Simulation summary

SiMe3Cl adsorbed on amorphous HfO2 with 6.7 OH per nm², coverage 0.84 per nm², intact by r2SCAN+rVV10 (remark: one small patch, and a learned potential made the glass) => shortest interfacial Cl-Hf bond, adsorbate Cl to substrate Hf 3.07 angstrom, largest change in d(Si–Cl) from the free to the adsorbed molecule 0.040 angstrom